Simulation summary

wurtzite GaN (P63mc), F on N's site next to Ge on Ga's site, charge +1 by r2SCAN (remark: such values missed their lab check, which had only other elements) → ΔEB(Ga 2p) w.r.t. perfect bulk (initial-state approx., 1 atom, 2.3 Å from defect center) 1.02 eV, gallium 2p initial-state core-level shift (CLS) in binding energy with respect to the pristine crystal, for the one atom with the lower value among 2 inequivalent types 2.4 Å from the center of the defect 0.98 eV, Ga 2p BE(defective) − BE(pristine), initial state only, single atom, higher-valued of 2 kinds of site at 2.4 Å from the defect centre 1.04 eV, ΔEB(Ga 2p) w.r.t. perfect bulk (initial-state approx., 1 atom, 3.1 Å from defect center) 0.48 eV, ΔEB(Ga 2p) relative to the perfect crystal (initial state, mean of 3 atoms 4.2 Å from the defect centre) 0.34 eV
beta-Ga2O3 (No. 12), S_{O}–Ga_{i}, charge +1, on the Ga site with 6 O at 1.94 to 2.08 Å and the O site with 3 Ga at 1.84 to 1.94 Å by r2SCAN (remark: such values missed their lab check, which had only other elements) → ΔEB(Ga 2p) w.r.t. perfect bulk (initial-state approx., 1 atom, 0.3 Å from defect center) 0.22 eV, ΔEB(Ga 2p) w.r.t. perfect bulk (initial-state approx., 1 atom, 2.0 Å from defect center) 0.27 eV, ΔEB(Ga 2p) w.r.t. perfect bulk (initial-state approx., 1 atom, 3.0 Å from defect center) 0.80 eV, ΔEB(Ga 2p) w.r.t. perfect bulk (initial-state approx., 1 atom, 4.3 Å from defect center) 0.51 eV, ΔEB(Ga 2p) relative to the perfect crystal (initial state, mean of 3 atoms 4.4 Å from the defect centre) 0.50 eV, ΔEB(Ga 2p) w.r.t. perfect bulk (initial-state approx., 1 atom, 5.7 Å from defect center) 0.52 eV